Simulation summary

| crystal | symmetry | system | method | mean distance to the closest neighbouring atom [Å] | geometric slab thickness excluding atomic radii [Å] | shortest nearest-neighbor distance [Å] |
|---|---|---|---|---|---|---|
| AlSiO3 | P-31m | (10-10) surface, 8.2 Å film | HSE06 | 1.692 | 6.834 | 1.641 |
| PtGeS | Pca21, No. 29 | (100) surface plane, 5.9 Å thick film | PBEsol | 2.295 | 4.180 | 2.266 |